Simulation summary

Al2MnWO8(100) (space group Cmmm), 9.3-Å-thick slab; r²SCAN+rVV10 (remark: doubtful: the cell isn't fully relaxed); workfunction 7.02 eV
PdAl, slab cut parallel to the (110) plane, ≈10 Å thick, Al → In substitution at the outermost Al sites; hybrid DFT (HSE06); workfunction 4.41 eV